With r2SCAN+rVV10, we obtain for the 121Sb Mössbauer spectrum of La14CSb8O7 (P4bm) a ⟨δ⟩ relative to InSb of 1.19 mm/s.